[RPBE ΔSCF on r2SCAN+rVV10 geometries] clean TiN(100), surface Ti atom (bonded to 5 N, and to F of the adsorbate; 0.2 Å above the adsorbate-free surface's top heavy atom; one of 3 alike) beside reacted ClF3 (split into Cl (on Ti) and 3 × F (on Ti)), adsorbed at an areal density of 0.86/nm² (remark: its lab check passed, but had no case like this; other products may be lower): EB(Ti 2p3/2) − EB(substrate Ti 2p3/2) = 0.90 eV
[r2SCAN ΔSCF on r2SCAN+rVV10 geometries] clean C54 TiSi₂(001) surface, surface Ti atom (bonded to H and 8 Si, and to C and Ga of the adsorbate; 0.1 Å above the adsorbate-free surface's top heavy atom) beside intact adsorbed GaMe3, adsorbed at an areal density of 0.64/nm² (remark: its lab check passed, but had no case like this; the thin slab distorts; the surface is metastable, as it has a lower form; at best metastable, as a reacted form is lower): EB(Ti 2p3/2) − EB(substrate Ti 2p3/2) = 0.68 eV, Ti 2p3/2 BE shift from the substrate line (initial-state part only) = 1.05 eV, Ti 2p3/2 core-level shift from the substrate line (final-state part only) = -0.37 eV